vacancy-mediated diffusion of substitutional Cu paired with a vacancy on the Ru sublattice along the Σ3 (112)[1-10] symmetric tilt boundary of CsCl-type RuAl by RPBE (remark: not checked against measurements) -> defect formation energy at the boundary minus that of the same defect in bulk RuAl -0.33 eV